Computed values

gas-phase reaction ZnHEt → ZnH2 + C2H4; CCSD(T)//PBE0-D3(BJ) (remark: not checked against measurements); reaction enthalpy at 298 K 109.1 kJ/mol
gas-phase reaction SiCl2(CH3)2 → C2H6 + SiCl2; r²SCAN-D4//PBE0-D3(BJ) (remark: not checked against measurements); reaction enthalpy at 298 K 229.2 kJ/mol
gas-phase ligand exchange Pt(CH3)2(cod) + AlH3 → PtH(CH3)(cod) + AlH2(CH3), cod: 1,5-cyclooctadiene; r²SCAN-D4//ωB97X-D3(BJ) (remark: not checked against measurements); enthalpy of reaction at 298 K -41.1 kJ/mol
gas-phase reaction SiH3Br → SiH2Br + H; RPBE//PBE0-D3(BJ) (remark: not checked against measurements); reaction enthalpy at 298 K 347.0 kJ/mol
gas-phase reaction MoOF4 + SiH3OH → Mo(OSiH3)(OH)F4, second reactant: a molecular model of a lone silanol, in its smallest model; surface modeled: silica; r²SCAN-D4//ωB97X-D3(BJ) (remark: not checked against measurements); enthalpy of reaction at 298 K -5.3 kJ/mol
gas-phase reaction CuI → Cu + I; r²SCAN+rVV10//PBE0-D3(BJ) (remark: not checked against measurements); reaction enthalpy at 298 K 279.4 kJ/mol
the gas-phase reaction SiH3(NiPr2) + NH3 → SiH3(NH2) + HNiPr2; CCSD(T)//PBE0-D3(BJ) (remark: not checked against measurements); reaction enthalpy at 298 K -6.0 kJ/mol
gas-phase reaction Ni(Me-amd)2 → Ni(CH3NCNCH3)(Me-amd) + CH3, Me-amd: N,N'-dimethylacetamidinate; optB88-vdW//PBE0-D3(BJ) (remark: not checked against measurements); reaction enthalpy at 298 K 319.3 kJ/mol